DFT results

Crystal; Space group; Theory; Remark; Result; observed
Pd2Sn3Bi; R3m; r2SCAN; -; "shear modulus 17 GPa; Young's modulus 48 GPa"; -
full-Heusler Co₂HfSn; -; PBE; -; magnetic moment 0.50 μB per atom; saturation moment per atom 0.388 μB (at 4.2 or 5 K)
K3TiS4; P-421c; r²SCAN+rVV10; -; "density 2.15 g/cm³; energy above competing phases 160 meV/atom; cohesive energy 3.83 eV/atom; states at Fermi level 0.62 per eV per atom"; -
Mn₆Zn₂N; I4/mmm, No. 139; r2SCAN; the magnetic order is undecided; "largest atomic moment 3.34 μB; magnetisation 0.71 T; size of the spin polarisation at Fermi level 12 %; lead of parallel spins over the best other order -109 meV per magnetic atom"; -
RbScInSe₃; C2/m, No. 12; HSE06; -; calculated band gap 2.29 eV; -
MoReCl₇; P2₁/c, No. 14; r²SCAN+U+rVV10; -; "largest atomic moment 2.19 μB; magnetisation 0.32 T"; -
YSc3S6; C2/m; r2SCAN; -; "density 3.04 g/cm³; energy above competing phases -10 meV/atom; cohesive energy 5.65 eV/atom"; -
V₂F₇; P2₁/c, No. 14; r²SCAN+U+rVV10; -; calculated band gap 1.32 eV; -
NaLuF₄ (sodium lutetium fluoride); I4₁/amd, No. 141; PBEsol, fully quasi-harmonic; -; mean linear thermal expansion at 300 K in the full quasi-harmonic approximation by PBEsol 32.8 10⁻⁶/K; -
LiSrTaO₄; P4/nmm, No. 129; HSE06; -; calculated band gap 3.63 eV; -
ThAl₃; Pm3̄m, No. 221; r2SCAN; -; volume 21.6 Å³ per atom; -
Li₄Mn₂As₃; Imm2, No. 44; r2SCAN; -; "largest atomic moment 4.13 μB; magnetisation 0.64 T; size of the spin polarisation at Fermi level 100 %; lead of parallel spins over the best other order 30.4 meV per magnetic atom"; -